AM05 predicts that the (111) diamond cubic Si surface (#227) (film thickness: 18.9 Å, termination: H) (remark: doubtful: it includes the strain energy of another functional's geometry) has an excess energy per unit surface area vs. the bulk and free H<sub>2</sub> molecules of 0.136 J m-2. GGA-PBE predicts that a 2D slab of InGaSe<sub>2</sub> (remark: doubtful) has a VBM depth below vacuum of 5.7 eV. LDA gives NbWHfTiO8 (Pm) a volume of 11 Å3/atom. r²SCAN predicts that the (11-20) rhombohedral NaYS<sub>2</sub> surface (#166) (4.0 Å slab) has a calculated direct band gap of 3.585 eV. LDA predicts that a 2D slab of 1T-HfS<sub>2</sub> (number of layers: 3) has an average electron effective mass of 0.42 m_0. GGA-PBE gives Hg at the Ir position in A15 Ti<sub>3</sub>Ir (on 1 of 8 sublattice sites) a substitution energy E<sub>sub</sub> of 1.7 eV. GGA-PBE gives neutral Sn on the Te site (site 1 of 3) in monoclinic SnPtS<sub>2</sub>Te<sub>2</sub> (#8) (24-atom host supercell) a calculated energy gap between occupied and unoccupied states of 0.000 eV. PBE+D3(BJ) predicts that a 2D slab of 2H-TaS<sub>2</sub> (number of layers: 3) has a mean nearest-neighbor separation of 2.470 angstrom, a separation of the outermost nuclei along the surface normal of 15.19 angstrom and an avg. interlayer spacing of 6.023 angstrom. GGA-PBE predicts that tetragonal Zn<sub>2</sub>SiGeP<sub>4</sub> (#82) has a bulk modulus B<sub>0</sub> of 83 GPa. HSE06@PBE gives the (101) surface of Cs2SnBr2I4 (I4/mmm) (6.8 Å film) a CBM depth below vacuum of 4.8 eV. GGA-PBEsol predicts that N at the O position (3-fold site) in fergusonite YNbO<sub>4</sub> (with 12.5% nitrogen) has a total spin magnetic moment of the cell of 1 μ_B and a maximum site-projected spin moment of 0.510 μ_B. As measured, Pd2Ge (P-62m) has a density of 10.69 g/cm³ (Fe2P type, X-ray density) and a = 6.673, c = 3.386 Å (Fe2P type). GGA-PBEsol gives hexagonal Pd2Ge (P-62m) a mass density of 10.73 g/cc, a mean nearest-neighbor separation of 2.519 angstrom, a lattice constant a of 6.670 angstrom, a lattice constant c of 3.439 angstrom and a mean Ge–neighbor distance (9 nearest neighbors) of 2.582 angstrom. GGA-PBEsol gives the (001) monoclinic FeMoSi<sub>2</sub> surface (#4) (4.7 Å slab) a density of states N(E) averaged over approximately E<sub>F</sub> ± 0.2 eV of 0.890 states/eV per atom, a spin polarization near E<sub>F</sub> of -32.62 % and a maximum site-projected spin moment of 1.740 μ_B. GGA-PBEsol predicts that tetragonal TiNbO<sub>4</sub> (#119) has a volume of 12 Å3/atom. In the lab, undoped ZnS (4H, P63mc) shows a band gap of 3.85 eV. GGA-PBE predicts that In substituting for Zn (site 1 of 2) in 4H-ZnS (P63mc) (6.25% In) (remark: doubtful: the moment doesn't fit the electron count, so bands are partly filled on this k-mesh) has a calculated widest DOS gap near the Fermi level E<sub>F</sub> of 1.684 eV and a calculated energy gap between occupied and unoccupied states of 0.000 eV. GGA-PBE predicts that the (10-10) hexagonal PdNiSi surface (#189) (10.6 Å slab) has a density of states N(E) averaged over approximately E<sub>F</sub> ± 0.2 eV of 0.344 states/eV per atom.